- orthorhombic Ca3In2O6 (Pmc21), point defect Zr(In): a hydrogen-like model (on r2SCAN's band mass) (remark: a hydrogen-like estimate) donor level below the CBM 0.02 eV, min(E_T − E_V, E_C − E_T) for the deepest defect level 0.02 eV
- orthorhombic YFe6Al6 (Immm): r2SCAN theoretical density 5.27 g/cm³, decomposition energy (negative if stable) -1 meV/atom, E_coh 4.46 eV/atom, electronic density of states at the Fermi level N(E_F) 0.45 per eV per atom
- rhombohedral PaSc3Ru3 (R3m): r2SCAN theoretical density 8.32 g/cm³, decomposition energy (negative if stable) 0 meV/atom, E_coh 5.95 eV/atom, electronic density of states at the Fermi level N(E_F) 0.41 per eV per atom
- trigonal TbRh3Sn2 (P-3m1), face: (0 0 1): r2SCAN, with faces that a learned potential relaxed and DFT didn't energy of formation of a 5 nm nanocrystal based on surface slabs optimised with an ML potential instead of DFT -0.501 eV/atom
- tetragonal Ca16Al24Cr3O60(SO4) (I-4): r2SCAN theoretical density 2.60 g/cm³, decomposition energy (negative if stable) 21 meV/atom, E_coh 6.03 eV/atom
- tetragonal BaMn2V2O8 (I41/acd), (1 0 1) surface: r2SCAN+U cation-site H2O adsorption energy -1.02 eV, cation-site NH3 adsorption energy -1.08 eV, adsorption energy difference (H2O minus NH3) at a metal or metalloid cation site 0.06 eV
- AuCu3-type LaPb3: r2SCAN G-modulus 19 GPa, E 52 GPa
- monoclinic CaPbCl4 (C2/m), (1 0 0) surface: HSE06, as a correction to r2SCAN+rVV10 HSE06 ionization potential 7.93 eV, EA (HSE06, most stable surface) 3.33 eV
- CeCoGa (C2/m), (20-1) surface, no spin: r2SCAN surface energy γ 1.26 J m-2
- Nb4AlC3 MAX phase: r2SCAN+rVV10 theoretical density 6.99 g/cm³, decomposition energy (negative if stable) 10 meV/atom, E_coh 7.41 eV/atom, electronic density of states at the Fermi level N(E_F) 0.28 per eV per atom; vs experiment: density 6.98 g/cm³
- orthorhombic CsNaTiO3 (Cmcm): HSE06 theoretical E_gap 5.16 eV
- hexagonal ScPd5 (P6/mmm), (30-31) surface: r2SCAN (remark: perhaps lowered by a distortion) surface energy γ 1.00 J m-2